We ran HSE06 on PbHgMnO<sub>4</sub> (lead mercury manganese oxide) (Imma) and found that its computed energy band gap is 0.00 eV.
We ran r2SCAN on Cs<sub>4</sub>(HSeO<sub>4</sub>)(HSO<sub>4</sub>)<sub>3</sub> (P1) and found that its computed energy band gap is 5.01 eV.
When Ce<sub>4</sub>N<sub>2</sub>Te<sub>2</sub>Se (C2/m) is calculated with HSE06, the computed energy band gap is 0.72 eV.
When FeCo<sub>2</sub>Ir intermetallic (Fm-3m) is calculated with r2SCAN, the computed energy band gap is 0.00 eV.
When Cs3ScSe3 (C2/m) is calculated with HSE06, the computed energy band gap is 3.20 eV.
When K4Sr2SiP4 (Cc) is calculated with r²SCAN+rVV10, the computed energy band gap is 0.98 eV.
When CsRbPdI4 (Pmmm) is calculated with HSE06, the computed energy band gap is 1.83 eV.
We ran r2SCAN on Li<sub>2</sub>Ba<sub>2</sub>UN<sub>4</sub> (lithium barium uranium nitride) (C2/m) and found that its computed energy band gap is 1.31 eV.